First-principles data

1. Tl2PaNp2Se6 (C2/m): r²SCAN+rVV10 E_hull 35 meV per atom, cohesive energy per atom 4.84 eV/atom, density 7.43 g/cm^3, SOC-corrected formation energy -1.331 eV/atom